r²SCAN+rVV10 gives BaIrSi (space group P4/nmm, #129) a nearest neighbours (Ir–Si) of 2.38 Å and a nearest neighbours (Ba–Si) of 3.35 Å.

r²SCAN+rVV10 gives Ca₆NiAs₂ (space group P-62m, #189) a nearest neighbours (Ca–Ni) of 2.96 Å and a nearest neighbours (Ca–As) of 3.00 Å.

r2SCAN predicts that Li₂IrO₃ (space group C2/c, #15) has a nearest neighbours (Li–O) of 1.98 Å and a nearest neighbours (Ir–O) of 2.00 Å.

r²SCAN+U gives BiCoF₆ (space group P-1, #2) a nearest neighbours (Co–F) of 1.84 Å and a nearest neighbours (Bi–F) of 2.20 Å.

r²SCAN+rVV10 gives MnZr₆Br₁₂ (space group R-3, #148) a nearest neighbours (Mn–Zr) of 2.40 Å and a nearest neighbours (Zr–Br) of 2.70 Å.

r²SCAN+rVV10 gives La₆IrI₁₀ (space group P-1, #2) a nearest neighbours (La–Ir) of 2.74 Å and a nearest neighbours (La–I) of 3.17 Å.

r²SCAN+rVV10 gives YMgSb2 (space group P4/nmm) a nearest neighbours (Mg–Sb) of 2.92 Å, a nearest neighbours (Sb–Sb) of 3.07 Å and a nearest neighbours (Y–Sb) of 3.19 Å.

r²SCAN+rVV10 predicts that YCl (space group R-3m) has a nearest neighbours (Y–Cl) of 2.75 Å.